DFT results

According to r²SCAN, an O atom (bonded to 3 In and 1 Ga at 2.08 to 2.15 Å) in amorphous In-Ga oxide (In:Ga = 2:1) (defect-free, quenched sample 8) (remark: such values missed their lab check; a learned potential made the glass) has a ¹⁷O quadrupole coupling constant (C_Q) of -2.64 MHz and an EFG asymmetry parameter η of 0.60.

According to LAK on r2SCAN geometries, an O atom (bonded to 3 Ga; 2.54 Å from the defect) at an O vacancy holding one H (charge +1; as H on metal; the missing O was bonded to 2 Ga and 1 Zn; nearest metals Ga at 1.9 Å, Zn at 2.0 Å, Ga at 2.5 Å, Ga at 2.5 Å and Zn at 3.5 Å) in non-crystalline Ga-Zn oxide of metal composition Ga:Zn = 2:1 (remark: such values missed their lab check; a learned potential made the glass; includes a lasting rearrangement of the glass) has a ¹⁷O quadrupole coupling constant (C_Q) of 5.27 MHz.

According to r²SCAN, an O atom (bonded to 2 In and 1 Zn; to 3 In and 1 Zn without the defect; 3.02 Å from the defect) at interstitial H (charge -1; as a hydroxyl; nearest metals In at 2.6 Å, In at 2.6 Å, In at 2.7 Å, In at 2.8 Å and In at 3.1 Å) in amorphous In-Ga-Zn oxide (In:Ga:Zn = 10:1:1) (remark: such values missed their lab check; a learned potential made the glass; it may ionize in a larger cell; metals trap two of the electrons, and in HSE06 such forms are almost never as stable as charge +1) has a ¹⁷O quadrupole coupling constant (C_Q) of 5.34 MHz and an EFG asymmetry parameter η of 0.03.

According to r²SCAN, an O atom (bonded to 3 Ga; 2.74 Å from the defect) at an O vacancy (charge +2; the missing O was bonded to 3 Ga; nearest metals Ga at 1.8 Å, Ga at 2.5 Å, Ga at 2.5 Å, Ga at 2.5 Å and Ga at 3.1 Å) in a-Ga2O3 (remark: such values missed their lab check; a learned potential made the glass; includes a lasting rearrangement of the glass) has a ¹⁷O quadrupole coupling constant (C_Q) of 5.98 MHz and an EFG asymmetry parameter η of 0.42.

At the LAK on r2SCAN geometries level, an O atom (bonded to 2 In and 1 Ga; 3.04 Å from the defect) at an O vacancy holding one H (charge +1; as H on metal; the missing O was bonded to 1 Ga and 3 Zn; nearest metals Ga at 1.8 Å, Zn at 2.1 Å, Zn at 2.4 Å, Zn at 2.5 Å and In at 3.2 Å) in amorphous oxide with a metal composition of In:Ga:Zn = 3:2:1 (remark: such values missed their lab check; a learned potential made the glass) shows a ¹⁷O quadrupole coupling constant (C_Q) of 4.84 MHz.

At the LAK on r2SCAN geometries level, an O atom (bonded to 3 Ga; 3.42 Å from the defect) at interstitial H (charge -1; as a hydroxyl; nearest metals Ga at 2.5 Å, In at 2.7 Å, Ga at 3.1 Å, In at 3.2 Å and Ga at 3.2 Å) in non-crystalline In-Ga oxide of metal composition In:Ga = 1:2 (remark: such values missed their lab check; a learned potential made the glass; the structure isn't a minimum in HSE06; metals trap two of the electrons, and in HSE06 such forms are almost never as stable as charge +1; includes a lasting rearrangement of the glass) shows a ¹⁷O quadrupole coupling constant (C_Q) of 5.50 MHz.

According to r²SCAN, an O atom (bonded to 1 In and 2 Ga at 1.84 to 2.20 Å) in amorphous oxide with a metal composition of In:Ga:Zn = 2:3:1 (quenched structure 8, no defects) (remark: such values missed their lab check; a learned potential made the glass) has a ¹⁷O quadrupole coupling constant (C_Q) of 6.11 MHz and an EFG asymmetry parameter η of 0.50.

At the LAK on r2SCAN geometries level, an O atom (bonded to 2 In and 3 Zn; 3.58 Å from the defect) at interstitial H (charge +1; as a hydroxyl; nearest metals Zn at 2.5 Å, Zn at 2.5 Å, Zn at 2.7 Å, Zn at 2.7 Å and In at 2.8 Å) in non-crystalline In-Zn oxide of metal composition In:Zn = 1:2 (remark: such values missed their lab check; a learned potential made the glass) shows a ¹⁷O quadrupole coupling constant (C_Q) of 2.88 MHz.

At the r²SCAN level, an O atom (bonded to 2 Ga and 1 Zn; 3.29 Å from the defect) at interstitial H (charge -1; as H on metal; nearest metals Zn at 1.6 Å, Zn at 2.0 Å, Zn at 2.7 Å, Zn at 2.9 Å and Zn at 3.0 Å) in amorphous Ga-Zn oxide (Ga:Zn = 1:2) (remark: such values missed their lab check; a learned potential made the glass; usually not the lowest form at this charge; includes a lasting rearrangement of the glass) shows a ¹⁷O quadrupole coupling constant (C_Q) of 3.97 MHz and an EFG asymmetry parameter η of 0.53.

At the HSE06 on r2SCAN geometries level, an O atom (bonded to 2 In, 1 Ga and 1 Zn; 3.24 Å from the defect) at an O vacancy holding two H (charge +2; as one H on metal and a hydroxyl; the missing O was bonded to 4 In; nearest metals In at 2.1 Å, In at 2.3 Å, In at 2.3 Å, In at 2.6 Å and Ga at 3.5 Å) in amorphous oxide with a metal composition of In:Ga:Zn = 3:1:2 (remark: such values missed their lab check; a learned potential made the glass) shows a ¹⁷O quadrupole coupling constant (C_Q) of 3.90 MHz.

According to HSE06 on r2SCAN geometries, an O atom (bonded to 2 In and 1 Zn at 1.92 to 2.04 Å) in amorphous oxide with a metal composition of In:Ga:Zn = 2:1:3 (quenched structure 7, no defects) (remark: such values missed their lab check; a learned potential made the glass) has a ¹⁷O quadrupole coupling constant (C_Q) of 5.52 MHz.

At the r²SCAN level, an O atom (bonded to 3 In and 1 Zn at 2.04 to 2.17 Å) (the higher in coupling of 2 such) in non-crystalline In-Zn oxide of metal composition In:Zn = 2:1 (quenched structure 5, no defects) (remark: such values missed their lab check; a learned potential made the glass) shows a ¹⁷O quadrupole coupling constant (C_Q) of 3.51 MHz and an EFG asymmetry parameter η of 0.25.

According to HSE06 on r2SCAN geometries, an O atom (bonded to 2 In, 1 Ga and 1 Zn; 3.44 Å from the defect) at interstitial H (charge +1; as a hydroxyl; nearest metals Zn at 2.3 Å, In at 2.4 Å, Ga at 2.6 Å, In at 2.6 Å and Ga at 2.8 Å) in amorphous oxide with a metal composition of In:Ga:Zn = 1:2:1 (remark: such values missed their lab check; a learned potential made the glass) has a ¹⁷O quadrupole coupling constant (C_Q) of 1.25 MHz.

At the HSE06 on r2SCAN geometries level, an O atom (bonded to 4 In; 3.40 Å from the defect) at an O vacancy with one H 4.1 Å away (charge +1; as H on metal; the missing O was bonded to 4 In; the metals nearest to the vacant site are In at 2.2 Å, In at 2.3 Å, In at 2.5 Å, In at 2.7 Å and Zn at 2.9 Å) in non-crystalline In-Zn oxide of metal composition In:Zn = 5:1 (remark: such values missed their lab check; a learned potential made the glass; the sign means little, as η is near 1) shows a ¹⁷O quadrupole coupling constant (C_Q) of -3.05 MHz.

According to LAK on r2SCAN geometries, an O atom (bonded to 3 Ga; 2.67 Å from the defect) at an O vacancy with two H 2.7 and 4.2 Å away (charge +2; as one H on metal and a hydroxyl; the missing O was bonded to 3 Ga; the metals nearest to the vacant site are Ga at 2.0 Å, Ga at 2.1 Å, Ga at 2.4 Å, Ga at 2.8 Å and Ga at 3.4 Å) in amorphous Ga-Zn oxide (Ga:Zn = 5:1) (remark: such values missed their lab check; a learned potential made the glass) has a ¹⁷O quadrupole coupling constant (C_Q) of 4.97 MHz.

According to LAK on r2SCAN geometries, an O atom (bonded to 1 In and 3 Zn; 2.77 Å from the defect) at an O vacancy holding two H (charge 0; as two H on metals; the missing O was bonded to 1 In and 3 Zn; nearest metals In at 2.0 Å, Zn at 2.1 Å, Zn at 2.1 Å, Zn at 2.3 Å and In at 3.3 Å) in amorphous In-Zn oxide (In:Zn = 1:3) (remark: such values missed their lab check; a learned potential made the glass) has a ¹⁷O quadrupole coupling constant (C_Q) of 4.48 MHz.

At the LAK on r2SCAN geometries level, an O atom (bonded to 2 Ga and 1 Zn; 3.36 Å from the defect) at interstitial H (charge -1; as a hydroxyl; nearest metals Zn at 2.6 Å, In at 2.7 Å, Ga at 3.4 Å, Ga at 3.5 Å and Zn at 3.6 Å) in reduced-density amorphous InGaZnO4 (ρ = 5.24 g cm⁻³) (remark: such values missed their lab check; a learned potential made the glass; metals trap two of the electrons, and in HSE06 such forms are almost never as stable as charge +1; includes a lasting rearrangement of the glass) shows a ¹⁷O quadrupole coupling constant (C_Q) of 3.56 MHz.

At the r²SCAN level, an O atom (bonded to 3 In; 3.07 Å from the defect) at an O vacancy with one H 2.6 Å away (charge -1; as H on metal; the missing O was bonded to 4 In; the metals nearest to the vacant site are In at 1.8 Å, In at 2.1 Å, In at 2.3 Å, In at 3.0 Å and In at 3.9 Å) in amorphous In2O3 (remark: such values missed their lab check; a learned potential made the glass; it may ionize in a larger cell; metals trap two of the electrons, and in HSE06 such forms are almost never as stable as charge +1) shows a ¹⁷O quadrupole coupling constant (C_Q) of 5.16 MHz and an EFG asymmetry parameter η of 0.33.

At the r²SCAN level, an O atom (bonded to 4 Zn; 2.63 Å from the defect) at an O vacancy holding one H (charge -1; as H on metal; the missing O was bonded to 4 Zn; nearest metals Zn at 1.6 Å, Zn at 1.8 Å, Zn at 2.1 Å, Zn at 2.3 Å and Zn at 3.1 Å) in amorphous Ga-Zn oxide (Ga:Zn = 1:5) (remark: such values missed their lab check; a learned potential made the glass; it may ionize in a larger cell; metals trap two of the electrons, and in HSE06 such forms are almost never as stable as charge +1) shows a ¹⁷O quadrupole coupling constant (C_Q) of 2.50 MHz and an EFG asymmetry parameter η of 0.25.

At the HSE06 on r2SCAN geometries level, an O atom (neighbours Zn at 1.87 Å (which has 3 O), Zn at 1.94 Å (4 O), Zn at 1.94 Å (5 O); 3.26 Å from the defect) at an O vacancy holding one H (charge -1; as H on metal; the missing O was bonded to 2 In and 2 Zn; nearest metals Zn at 1.7 Å, Zn at 2.0 Å, In at 2.1 Å, In at 2.1 Å and In at 3.1 Å) in amorphous oxide with a metal composition of In:Ga:Zn = 1:1:2 (remark: such values missed their lab check; a learned potential made the glass; it may ionize in a larger cell; metals trap two of the electrons, and in HSE06 such forms are almost never as stable as charge +1) shows a ¹⁷O quadrupole coupling constant (C_Q) of 4.15 MHz and an EFG asymmetry parameter η of 0.26.

According to LAK on r2SCAN geometries, an O atom (bonded to 1 Ga and 3 Zn; to 2 Ga and 1 Zn without the defect; 3.22 Å from the defect) at interstitial H (charge -1; as a hydroxyl; nearest metals Zn at 2.4 Å, Ga at 2.5 Å, Ga at 2.6 Å, Zn at 2.7 Å and Ga at 3.0 Å) in amorphous Ga-Zn oxide (Ga:Zn = 1:1) (remark: such values missed their lab check; a learned potential made the glass; metals trap two of the electrons; includes a lasting rearrangement of the glass) has a ¹⁷O quadrupole coupling constant (C_Q) of 3.19 MHz.

According to LAK on r2SCAN geometries, an O atom (bonded to 2 In and 2 Zn; 2.98 Å from the defect) at an O vacancy (charge +2; the missing O was bonded to 2 In and 2 Zn; nearest metals Zn at 2.2 Å, In at 2.5 Å, Zn at 2.6 Å, In at 2.7 Å and Zn at 3.6 Å) in amorphous oxide with a metal composition of In:Ga:Zn = 3:1:1 (remark: such values missed their lab check; a learned potential made the glass) has a ¹⁷O quadrupole coupling constant (C_Q) of 3.03 MHz.

According to r²SCAN, an O atom (bonded to 1 Ga and 3 Zn; 3.29 Å from the defect) at interstitial H (charge -1; as a hydroxyl; nearest metals Zn at 2.4 Å, Ga at 2.4 Å, Ga at 2.6 Å, Ga at 2.8 Å and Zn at 3.1 Å) in amorphous In-Ga-Zn oxide (In:Ga:Zn = 1:3:6) (remark: such values missed their lab check; a learned potential made the glass; metals trap two of the electrons, and in HSE06 such forms are almost never as stable as charge +1) has a ¹⁷O quadrupole coupling constant (C_Q) of 2.51 MHz and an EFG asymmetry parameter η of 0.62.

At the HSE06 on r2SCAN geometries level, an O atom (bonded to 1 Ga and 3 Zn; 2.69 Å from the defect) at an O vacancy holding one H (charge +1; as H on metal; the missing O was bonded to 2 Ga and 2 Zn; nearest metals Ga at 1.8 Å, Ga at 1.9 Å, Zn at 2.5 Å, Zn at 2.7 Å and Zn at 3.3 Å) in amorphous oxide with a metal composition of In:Ga:Zn = 1:1:4 (remark: such values missed their lab check; a learned potential made the glass; includes a lasting rearrangement of the glass) shows a ¹⁷O quadrupole coupling constant (C_Q) of -1.78 MHz.

According to LAK on r2SCAN geometries, an O atom (bonded to 3 In and 1 Zn; 2.86 Å from the defect) at an O vacancy with one H 2.9 Å away (charge -1; as H on metal; the missing O was bonded to 2 In, 1 Ga and 1 Zn; the metals nearest to the vacant site are Ga at 1.6 Å, In at 1.9 Å, Zn at 2.3 Å, In at 2.3 Å and Zn at 3.0 Å) in amorphous In-Ga-Zn oxide (In:Ga:Zn = 2:1:1) (remark: such values missed their lab check; a learned potential made the glass; it may ionize in a larger cell; metals trap two of the electrons, and in HSE06 such forms are almost never as stable as charge +1) has a ¹⁷O quadrupole coupling constant (C_Q) of -2.73 MHz.

According to HSE06 on r2SCAN geometries, an O atom (bonded to 1 In and 2 Ga at 1.84 to 2.10 Å) in non-crystalline In-Ga oxide of metal composition In:Ga = 1:5 (quenched structure 6, no defects) (remark: such values missed their lab check; a learned potential made the glass) has a ¹⁷O quadrupole coupling constant (C_Q) of 5.35 MHz.

At the LAK on r2SCAN geometries level, an O atom (bonded to 2 In and 2 Zn; 2.87 Å from the defect) at an O vacancy with one H 2.6 Å away (charge -1; as H on metal; the missing O was bonded to 3 In and 1 Zn; the metals nearest to the vacant site are Ga at 1.7 Å, In at 1.7 Å, In at 2.5 Å, In at 2.9 Å and Zn at 3.2 Å) in amorphous oxide with a metal composition of In:Ga:Zn = 4:1:1 (remark: such values missed their lab check; a learned potential made the glass; metals trap two of the electrons, and in HSE06 such forms are almost never as stable as charge +1) shows a ¹⁷O quadrupole coupling constant (C_Q) of 2.26 MHz.

According to r²SCAN, an O atom (bonded to 2 In and 1 Zn; 2.63 Å from the defect) at interstitial H (charge -1; as a hydroxyl; nearest metals Zn at 2.5 Å, Zn at 2.6 Å, Ga at 2.7 Å, In at 2.7 Å and In at 2.8 Å) in amorphous oxide with a metal composition of In:Ga:Zn = 5:1:6 (remark: such values missed their lab check; a learned potential made the glass; it may ionize in a larger cell; metals trap two of the electrons, and in HSE06 such forms are almost never as stable as charge +1; includes a lasting rearrangement of the glass) has a ¹⁷O quadrupole coupling constant (C_Q) of 4.72 MHz and an EFG asymmetry parameter η of 0.33.

At the LAK on r2SCAN geometries level, an O atom (bonded to 3 Ga; 3.42 Å from the defect) at interstitial H (charge -1; as H on metal; nearest metals Ga at 1.6 Å, Ga at 1.6 Å, Ga at 2.5 Å, Ga at 3.1 Å and Ga at 3.3 Å) in amorphous oxide with a metal composition of In:Ga:Zn = 1:4:1 (remark: such values missed their lab check; a learned potential made the glass; usually not the lowest form at this charge; includes a lasting rearrangement of the glass) shows a ¹⁷O quadrupole coupling constant (C_Q) of 3.32 MHz.